DFT results

HSE06 gives MAX-phase V$_2$GaC (uniaxially strained by +0.5% along [1$\bar{1}$00]) a N(E) within ~0.2 eV of E$_F$ of 0.432 states/eV per atom. rev-vdW-DF2 predicts that TiMnTe4 [P-3m1] has a N(E) within ~0.2 eV of E$_F$ of 0.608 states/eV per atom, a spin polarisation in the vicinity of the Fermi level of -24.06 % and a maximum atom-resolved spin moment of 2.776 μ_B. OFR2 gives platinum monogermanide [P6$_3$/mmc] a N(E) within ~0.2 eV of E$_F$ of 0.435 states/eV per atom and a mean carrier speed at the Fermi energy of 7.841 10⁵ m/s. HSE06 gives the barium hafnium palladium antimonide BaHfPd$_2$Sb$_2$ [P$\bar{3}$m1] a N(E) within ~0.2 eV of E$_F$ of 0.229 states/eV per atom. r2SCAN predicts that WMo$_4$ intermetallic [C2/m] has a N(E) within ~0.2 eV of E$_F$ of 0.556 states/eV per atom. rSCAN gives TiWNiAl$_5$ intermetallic [P2] (uniaxially strained by +1.5% along [010]) a N(E) within ~0.2 eV of E$_F$ of 0.583 states/eV per atom. HSE06 predicts that CaPdAgPb$_2$ intermetallic [I$\bar{4}$m2] has a N(E) within ~0.2 eV of E$_F$ of 0.386 states/eV per atom. PBEsol gives Cu$_4$AgSn intermetallic [C2/m] a N(E) within ~0.2 eV of E$_F$ of 0.286 states/eV per atom. r2SCAN predicts that Cr$_3$Ni intermetallic [Pm$\bar{3}$n] (-1% biaxial strain parallel to (001)) has a N(E) within ~0.2 eV of E$_F$ of 1.368 states/eV per atom, an energy relative to the unstrained structure of 3.820 meV per atom and an average in-plane normal stress (+ tensile, − compressive) of -5.693 GPa. mBEEF gives LaPtPO [P4/nmm] a N(E) within ~0.2 eV of E$_F$ of 0.321 states/eV per atom. HSE06 predicts that Zr$_2$AuNiCu$_2$In$_2$ [P$\bar{4}$m2] has a N(E) within ~0.2 eV of E$_F$ of 0.193 states/eV per atom. r2SCAN predicts that Cr$_5$Ir intermetallic [P4/mmm] (external pressure of 2 GPa) (remark: doubtful) has a N(E) within ~0.2 eV of E$_F$ of 0.541 states/eV per atom, a spin polarisation in the vicinity of the Fermi level of 58.43 % and a maximum atom-resolved spin moment of 1.971 μ_B. LDA predicts that Hf4SnC2As [P-6m2] has a N(E) within ~0.2 eV of E$_F$ of 0.253 states/eV per atom. HSE06+D3(BJ) predicts that VTaCTe2 [P3m1] (on the lattice of VTaCSe2) has a N(E) within ~0.2 eV of E$_F$ of 0.199 states/eV per atom. r2SCAN+D3(BJ) gives Sr$_2$CdGeN [P2$_1$/m] a N(E) within ~0.2 eV of E$_F$ of 0.451 states/eV per atom. LDA gives the barium scandium gold sulfide Ba$_2$ScAuS$_6$ [Fm$\bar{3}$m] a N(E) within ~0.2 eV of E$_F$ of 0.606 states/eV per atom. LDA predicts that the tin zinc selenide SnZnSe$_2$ [P4/mmm] has a N(E) within ~0.2 eV of E$_F$ of 0.231 states/eV per atom and a mean carrier speed at the Fermi energy of 8.182 10⁵ m/s. r2SCAN predicts that TaNbPt$_3$ intermetallic [P4mm] has a N(E) within ~0.2 eV of E$_F$ of 0.502 states/eV per atom. rev-vdW-DF2 gives NbAu2 [P6/mmm] (-3% biaxial strain in the (11-20) plane) a N(E) within ~0.2 eV of E$_F$ of 0.324 states/eV per atom, an energy relative to the unstrained structure of 39.61 meV per atom and an average in-plane normal stress (+ tensile, − compressive) of -13.22 GPa. optB88-vdW predicts that VCu$_6$In intermetallic [P4/mmm] (remark: not the ground state) has a N(E) within ~0.2 eV of E$_F$ of 0.534 states/eV per atom, a spin polarisation in the vicinity of the Fermi level of 3.46 % and a maximum atom-resolved spin moment of 1.598 μ_B. LDA gives BaRh3Sn2 [P6/mmm] (-2% biaxial strain in the (11-20) plane) (remark: doubtful) a N(E) within ~0.2 eV of E$_F$ of 0.340 states/eV per atom. MGGAC predicts that the iron cobalt silicide FeCoSi [P3m1] (biaxially strained by +2% in the (11$\bar{2}$0) plane, cell otherwise fixed) has a N(E) within ~0.2 eV of E$_F$ of 0.319 states/eV per atom, a spin polarisation in the vicinity of the Fermi level of 42.12 % and a maximum atom-resolved spin moment of 2.945 μ_B. PBEsol predicts that the barium copper silicide BaCuSi$_2$ [Cmcm] has a N(E) within ~0.2 eV of E$_F$ of 0.463 states/eV per atom, a polycrystalline shear modulus in the Voigt-Reuss-Hill approximation of 43.57 GPa, a Hill Young's modulus E$_H$ of 108.5 GPa, a Hill-averaged Poisson ratio of 0.245, a speed of sound (longitudinal, polycrystalline) of 4.973 km s⁻¹ and a polycrystalline shear wave velocity of 2.891 km s⁻¹. r2SCAN gives MgRuCuZn [Pmmm] (+3.6% biaxial strain in the (001) plane, other dimensions held) a N(E) within ~0.2 eV of E$_F$ of 0.447 states/eV per atom, a mean carrier speed at the Fermi energy of 4.241 10⁵ m/s, an energy relative to the unstrained structure of 32.89 meV per atom and an average in-plane normal stress (+ tensile, − compressive) of 9.769 GPa.